Calculated properties

HfAlS2 in R-3m, no. 166 by HSE06 => calculated E_g 0.0 eV